Simulation summary

Crystal, Case, Method, Remark, log10 k_f(200 °C) in s⁻¹, log10 k_f(300 °C) in s⁻¹, log10 k_f(400 °C) in s⁻¹, "log₁₀(k_−1/s⁻¹), reverse step, per site with θ = 1 for each reacting adsorbate, T = 300 °C"
*CF₃C(O)O → *CF₂C(O)O + *F over Ru(0001), -, harmonic transition-state theory on RPBE//rev-vdW-DF2, -, -0.9, 1.5, 3.2, 2.9
elementary step SiHN(CH₃)₂* → SiN(CH₃)₂* + H* on the Ni-terminated (100) surface of δ-Ni₂Si (axes b < a < c), -, harmonic transition-state theory on r2SCAN+rVV10//rev-vdW-DF2, the same calculation in rev-vdW-DF2 missed its lab check on barriers, 10.4, 11.0, 11.4, 12.8
reaction cyclo[C(CH2CH3)CH2CH2CHCH]* → EtCpH* + H* on Al-terminated RuAl(100), EtCpH: 1-ethylcyclopentadiene, harmonic transition-state theory on rev-vdW-DF2, this method missed its lab check on barriers, 1.5, 3.4, 4.8, 4.2
reaction Al(N(CH3)2)(CH3)* → Al(CH3)* + N(CH3)2* on W(110), -, harmonic transition-state theory on rev-vdW-DF2, this method missed its lab check on barriers, 9.5, 10.1, 10.4, 7.4
dissociation step *Ir(CH₂CHCH₂)(CH₂CCH₂) → *Ir(CH₂CHCH₂) + *CH₂CCH₂ on the (211) facet of Ir, -, harmonic transition-state theory on r2SCAN+rVV10//rev-vdW-DF2, the same calculation in rev-vdW-DF2 missed its lab check on barriers, 4.7, 6.2, 7.3, 5.2
reaction TiHCpCl2* → TiCpCl2* + H* on Al-terminated γ-TiAl(110), -, harmonic transition-state theory on RPBE//rev-vdW-DF2, may include the slab's own magnetism; no saddle was found on the path, 12.9, 13.0, 13.1, 10.9
SiClOC(CH₃)(CHC(CH₃)(O))_ad → acac_ad + SiCl_ad on NiSi₂(111) (Si termination), acac: acetylacetonate, harmonic transition-state theory on RPBE//rev-vdW-DF2, -, 3.8, 5.6, 6.9, 6.4
surface reaction MoO(HCl)(NH₂)Cl₂(ads) → MoO(NH₂)Cl₂(ads) + HCl(ads) on Mo/N-terminated β-Mo₂N(001), -, harmonic transition-state theory on r2SCAN+rVV10//rev-vdW-DF2, the same calculation in rev-vdW-DF2 missed its lab check on barriers; the saddle is mainly another motion than the bond's breaking, 5.6, 7.1, 8.2, 6.1